Simulation summary

Compound; Symmetry; Case; Functional; Result
ScVSi; #71; -; r2SCAN+rVV10; "weighted surface energy of the Wulff shape 1.701 J/m2; Wulff area ratio A_{hkl}/A_total for the dominant form 48 %; flatness of the crystal's equilibrium form 1.48; elongation of the equilibrium morphology 1.03; sphericity of the Wulff shape 0.88; energy of formation for a particle 5 nanometres in size -0.422 eV atom⁻¹"
YTa₃O₉; #11; -; HSE06; "calculated direct band gap 5.09 eV; calculated band gap in the presence of spin-orbit coupling 4.89 eV"
CdIn₄Sb₄S; #8; -; HSE06; "calculated direct band gap 0.47 eV; calculated band gap in the presence of spin-orbit coupling 0.30 eV"
PrNiSb; #194; -; r2SCAN; bulk modulus B0 92 GPa
Cd₄TeS₃; #121; point defect V_S⁰; r2SCAN+rVV10; vacancy-induced Δμ_tot 0.00 μB
BaSrCaWO₆; #8; -; r2SCAN; formation energy from the elements -3.05 eV atom⁻¹
BaPt₂P₃; #14; -; r2SCAN+rVV10; "mass density 7.67 g cm⁻³; decomposition energy (negative if stable) 12 meV atom⁻¹; cohesive energy 5.20 eV atom⁻¹"
Zn24NbV15O64; Cm; -; HSE06; calculated band gap 4.33 eV